YBaNO(100) in Pca2_1, #29, slab thickness = 7.1 Å | HSE06 | theoretical band gap: 1.79 eV
HfZrS3Te in Cm, #8 | HSE06+D3(BJ) | theoretical band gap: 0.00 eV
InFe7C2 in Fm-3m, #225 | HSE06 | theoretical band gap: 0.00 eV
Ga3InP2Sb2 in P-4m2, #115 | B1WC | theoretical band gap: 0.73 eV
Al2In4P3Sb3 in R3, #146 | TPSS | theoretical band gap: 0.00 eV
CuScSrTe3(110) in Cmcm, #63, slab thickness = 4.0 Å | HSE06 | theoretical band gap: 1.68 eV
barium aluminum sulfide, slab model of the (100) surface, film thickness ~8 Å, plane indexed on the ordered lattice, Te replacing the outermost S atoms | HSE06 | theoretical band gap: 3.44 eV
Au2AgZn in P4/mmm, (110) surface, 10.4 Å film | HSE06 | theoretical band gap: 0.00 eV